Computed values

crystal & space group & system & theory & remark & result & experimental value \\
\hline
AlCuSSe & No. 24 & sulfur-site chlorine, 1 in 8 & r2SCAN & doubtful & lattice parameter a 5.503 Å; unit cell dimension b 5.489 Å; length of lattice vector c 10.76 Å; average distance from the dopant site to its 4 nearest neighbors 2.757 Å & - \\
Ga3P2As(010) surface & No. 9 & 17.5 Å film & r2SCAN & - & electron affinity (EA) 4.10 eV & - \\
Al5ZrSc2(100) surface & No. 139 & 8.2 Å film & r2SCAN & - & work function φ 3.85 eV & - \\
InZn2Au2(100) surface & No. 139 & 9.2 Å film & HSE06 & doubtful: it includes the strain energy of another functional's geometry & specific surface energy 0.79 J/m^2 & - \\
ZnBeSe2 & No. 26 & - & rVV10 & - & calculated largest energy gap near the Fermi level 2.191 eV; calculated gap between the highest occupied and lowest unoccupied levels 2.191 eV & - \\
Y3Mg5 & No. 65 & neutral missing magnesium atom (site 1 of 3), 32-atom cell & r2SCAN & - & maximum atomic displacement in the host lattice 0.358 Å & - \\
RbCs2I3(100) surface & No. 71 & 10.6 Å film & SevenNet-0 (machine-learned potential) & - & specific surface energy 0.11 J/m^2 & - \\
rocksalt gallium nitride & - & gallium-site ruthenium, 1 in 16 & HSE06 & doubtful & calculated largest energy gap near the Fermi level 0.734 eV & undoped GaN (wurtzite, P63mc): band gap = 3.39 eV (298 K) \\
Cr2Ti2C3N & No. 166 & neutral titanium on the chromium site, 32-atom cell & HSE06 & - & near-Fermi-level density of states (DOS, window half-width ≈ 0.4 eV) 0.259 states/eV per atom & - \\
Ga2PdCaGe(100) surface & No. 107 & 6.2 Å film & vdW-DF3-opt1 & - & near-Fermi-level density of states (DOS, window half-width ≈ 0.2 eV) 0.492 states/eV per atom & - \\
ZnFeO3 & No. 148 & - & r2SCAN & - & near-Fermi-level density of states (DOS, window half-width ≈ 0.4 eV) 0.327 states/eV per atom; spin polarisation in the vicinity of the Fermi level 95.46 %; highest spin magnetic moment among all atomic sites 3.376 μB & - \\
Nb3ZrC3 & No. 160 & - & r2SCAN & - & E_f -0.66 eV/atom & - \\
tantalum tetratelluride & No. 15 & tantalum-site cobalt, 1 in 6 & r2SCAN & - & substitutional energy 1.96 eV & - \\
Mo3S3Se2Te & P1 & neutral Mo vacancy (next to 2 S, 2 Se and 2 Te), 36-atom cell & HISS & - & calculated gap between the highest occupied and lowest unoccupied levels 0.524 eV; total spin magnetic moment of the cell 2 μB; highest spin magnetic moment among all atomic sites 0.507 μB & - \\
InScSe2 & No. 160 & selenium-site antimony (site 1 of 2), 1 in 26 & r²SCAN+SOC & doubtful: it includes the strain energy of another functional's geometry & substitutional energy 2.06 eV & - \\
Zr2PtGa3 & P63/mmc & neutral Zr-on-Pt antisite, 36-atom cell & LDA & - & near-Fermi-level density of states (DOS, window half-width ≈ 0.4 eV) 0.796 states/eV per atom & - \\